DFT results

[CCSD(T)//ωB97X-D3(BJ)] gas-phase dissociative ionization e⁻ + Si(NEt2) → Si + NEt2⁺ (rearranged) + 2 e⁻ (remark: not checked against measurements): thermochemical threshold at 0 K = 9.02 eV
[DD-RSH-CAM] rhombohedral ZnInGaO4 (R3m, rhombohedral), substitutional rhenium impurity at the indium site (Re(In)): zero-phonon line for hole capture in charge state +1 = 2.27 eV, relaxation energy E_rel (hole capture, initial charge +1) = 1.03 eV, avg. phonon energy (h⁺ capture at q = +1) = 70 meV, lower-bound Huang-Rhys factor for capture of a hole by the defect with charge +1 = 14.7, classical hole capture barrier (q = +1) = 0.37 eV, vertical emission energy for radiative hole capture by the +1 state = 1.24 eV
[r2SCAN+rVV10] freestanding (010)-oriented monoclinic ZrO2 (P21/c) thin film with a thickness of 6 cation layers, under +3% biaxial strain, clean surfaces (remark: not checked against measurements): E_surf (mean of both faces, relative to the equally strained crystal) = 1.91 J m⁻², energy difference ΔE relative to the undeformed monoclinic (P21/c) bulk crystal = 610.1 meV per cation, energy of the corresponding bulk at the same strain with respect to unstrained monoclinic (P21/c) bulk = 44.8 meV per cation, size of the vacuum-level shift from one face to the other = 0.00 eV
[r2SCAN+rVV10] a free-standing (-111) film of 6 cation layers cut from monoclinic (P21/c) Hf0.5Zr0.5O2, Hf and Zr in alternate planes, bare, doped with 2 Y for Hf and 1 O vacancy per 44 Å² cell, dopants in the outermost cation layer (remark: not checked against measurements): energy to dissolve bixbyite Y2O3 in the host and precipitate monoclinic HfO2 = -0.374 eV per Y, doping-induced shift of the dopant-side vacuum level relative to the far-side vacuum level = -1.11 eV
[HSE06-D3(BJ)//r2SCAN+rVV10] amorphous Si3N4 surface terminated with 4.3 NH2 and 4.3 NH per nm², etch step (*N)3Si(NH2) + HF(g) + H2O(g) → (*N)3SiF + H2O(g) + NH3(g) (HF replacing NH2, with H2O as the proton's relay), reacting Si initially has N nearest neighbors at 1.72, 1.75, 1.77 and 1.77 Å and loses its bond to the one at 1.72 Å, 1.16 nm² cell (remark: one patch of a glass that a learned potential made; one site of one small amorphous model; the surface is metastable, as it has a lower form): computed gap between the highest occupied and lowest unoccupied levels of the thin slab before reaction, including surface states = 4.34 eV, pre-reaction highest occupied energy level of the slab with respect to vacuum = -5.17 eV, lowest unoccupied level of the slab relative to the vacuum level before reaction = -0.83 eV
[r2SCAN] zinc blende GaN with O on 12.5% of the anion sites and compensating vacancies on 4.17% of the cation sites, stress-free, Ga46N42O6 cell (remark: not checked against measurements): unit-cell parameter a = 4.495 Å
[PBEsol on HSE06 geometries] wurtzite ZnO (P63mc), Mn on Zn's site, charge +2, spin 3/2, about Cs symmetry, nucleus: Zn with 4 O at 1.93 to 2.04 Å, 3.33 Å from the atom with the most spin, mean of 2 alike (remark: the isotropic part lacks core polarization): a_iso(⁶⁷Zn) = 4.39 MHz, axial hyperfine parameter b(⁶⁷Zn) (where A∥ = a + 2b) = 0.45 MHz
[PBEsol + non-self-consistent spin-orbit coupling on rescaled r2SCAN geometries] cubic Rh (Fm-3m, cubic), isolated 1.75 nm thick (110) slab, at 300 K, for charge transport in the [001] direction in a slab of 13 atomic planes (remark: not checked against measurements; functionals differ widely on its moments): G_ball/W = 28.8 G₀/nm, specific ballistic conductance G_b/A = 1.28 ×10¹⁵ S/m², bulk-normalized ballistic conductance per area = 0.547, electrical conductivity normalized to the bulk value for the same constant relaxation time = 0.322